Crystal  Case  Functional  Remark  ¹⁷O quadrupole coupling C_Q (eQV_zz/h) [MHz]  η (EFG)
melt-quenched amorphous InGaZnO4 (quench rate 3 K/ps)  O atom (bonded to 1 In, 1 Ga and 1 Zn at 1.83 to 2.21 Å), defect-free, quenched sample 7  DFT-r2SCAN  such values missed their lab check; a learned potential made the glass  3.33  0.46